With the RPA on two polymorphs, we obtain for barite-type CaO4S in Pnma, no. 62 a RPA correction to the energy relative to the starting structure of 0.0 meV atom⁻¹ and a ΔE_RPA relative to the initial structure of 0.0 meV atom⁻¹.